Crystal	Space group	System	Functional	Result
cubic BeCu$_7$	Fm-3m	(111) facet, sites: 1	RPA, on RPBE's structures	adsorption energy of H in the RPA -0.34 eV; adsorption energy of CO in the RPA -0.47 eV; adsorption energy of H less that of CO in the RPA 0.12 eV
monoclinic AgPt$_{15}$B$_{16}$	Cm	-	r2SCAN	energy of formation -0.15 eV/atom